Simulation summary

formula; space group; functional; result
zinc nickel fluoride (ZnNi2F6); P42/mnm; r2SCAN+U; "dNN(Ni–F) 2.00 angstrom; dNN(Zn–F) 2.02 angstrom"
scandium titanium nitride (Sc2Ti2N3); C2/m; DFT-r2SCAN; "dNN(Ti–N) 2.06 angstrom; dNN(Sc–N) 2.21 angstrom"
indium selenide (InSe3); P1; r2SCAN+rVV10; "first-neighbor distance r(Se–Se) 2.39 angstrom; dNN(In–Se) 2.56 angstrom"
CaFeP2O7; P-1; r2SCAN+U; "dNN(P–O) 1.50 angstrom; dNN(Fe–O) 2.10 angstrom; dNN(Ca–O) 2.31 angstrom"
B1 Mg2 Mn1 O5; Pbam; r2SCAN+U; "dNN(B–O) 1.38 angstrom; dNN(Mn–O) 1.92 angstrom; dNN(Mg–O) 2.00 angstrom"
Ba1 Bi1 N1 O5; Cm; DFT-r2SCAN; "dNN(N–O) 1.25 angstrom; dNN(Bi–O) 2.18 angstrom; dNN(Ba–O) 2.65 angstrom"
Mn1 O6 Sr2 Te1; I4/m; r2SCAN+U; "dNN(Te–O) 1.93 angstrom; dNN(Mn–O) 2.13 angstrom; dNN(Sr–O) 2.61 angstrom"
zinc titanium nitride (ZnTiN2); I-42d; DFT-r2SCAN; "dNN(Ti–N) 1.92 angstrom; dNN(Zn–N) 2.04 angstrom"